Calculated properties

According to r2SCAN, MgNi2Al (space group Fm-3m) (remark: doubtful: two programs disagree under PBEsol) has a λ of 0.215.
At the r2SCAN level, B₄InTi₃ (space group No. 47) shows a λ of 0.331 and an electron MFP at 300 K of 6.801 nm.
At the PBEsol level, HfTi3N4 (space group Pm-3m) shows a λ of 0.738 and an electron MFP at 300 K of 3.845 nm.
According to PBEsol, Ag₃Al (space group No. 221) has a λ of 0.347 and an electron MFP at 300 K of 15.54 nm.